Simulation summary

Q: What does DD-PBE0 on HSE06 geometries give for O-site Se in m-zirconium(IV) oxide (charge -1, spin 1/2, on the O site with 3 Zr at a mean 2.09 Å, about C1 symmetry, nucleus: Zr with 7 O at 2.06 to 2.31 Å, 5.59 Å from the atom with the most spin) (remark: not checked against measurements)?
A: The quadrupole interaction constant eQV_zz/h for zirconium-91 is -25.7 MHz.

Q: What does HSE06 give for the complex formed by an interstitial H atom and Hf-site Sr in hafnium zirconate (HfZrO$_4$) (Pc) (polar orthorhombic phase, Hf and Zr in alternate (001) planes, charge 0, spin 1/2, about C1 symmetry, nucleus: Zr with 7 O at 2.02 to 2.31 Å, 2.1 Å from the atom with the most spin) (remark: this charge is never the stable one)?
A: The quadrupole interaction constant eQV_zz/h for zirconium-91 is -20.2 MHz, the quadrupole asymmetry parameter is 0.17, the spin-up minus spin-down electron count in the atom's Voronoi cell is -0.013 electrons, the s contribution to the site's PAW-sphere spin magnetisation is -0.003 electrons and the d contribution to the site's PAW-sphere spin magnetisation is -0.010 electrons.